free-standing ZrO₂ slab (parent phase: polar orthorhombic Pca21, orientation: (101), cation layers: 12), P along [001], double-sided H₂O adsorption (3 per face) with 1 H⁺ removed at P+ and re-adsorbed at P−, all per 37 Å² cell
functional: r2SCAN+rVV10
remark: not checked against measurements
surface stress component parallel to the 5.06 Å lattice vector (positive = tensile): 0.67 N/m
diagonal component of the surface stress tensor perpendicular to the 5.06 Å lattice vector (tension taken as positive): 0.59 N/m
shear surface stress abs(f12) (axis 1 along the 5.06 Å lattice vector): 0.82 N/m

unsupported (100) nanosheet comprising 8 cationic layers of antipolar Pbca-Hf₀.₅Zr₀.₅O₂, Miller indices referred to a 10.0 × 5.2 × 5.1 Å cell, alternating Hf and Zr planes, clean surface
functional: r2SCAN+rVV10
remark: not checked against measurements
surface stress component parallel to the 5.06 Å lattice vector (positive = tensile): -2.35 N/m
diagonal component of the surface stress tensor perpendicular to the 5.06 Å lattice vector (tension taken as positive): 0.77 N/m
shear surface stress abs(f12) (axis 1 along the 5.06 Å lattice vector): 0.11 N/m